Simulation summary

1. h-BN in P63/mmc, O on N's site next to O on N's site, at the measured lattice, charge -1, spin 1/2, about C1 symmetry, nucleus: B with 1 O at 1.41 Å, 1 N at 1.58 Å and 1 B at 1.63 Å, with the most spin: r2SCAN on HSE06 geometries (remark: the sign means little, as η is near 1) e²qQ/h for ¹¹B 2.18 MHz
2. zircon-type HfSiO<sub>4</sub>, B-F pair (B<sub>Si</sub>–F<sub>O</sub>), charge -1, spin 1/2, about Cs symmetry, nucleus: B with 3 O at 1.44 to 1.46 Å, part of the defect and with the most spin: PBEsol on HSE06 geometries (remark: this charge is never the stable one; the sign means little, as η is near 1) e²qQ/h for ¹¹B -0.56 MHz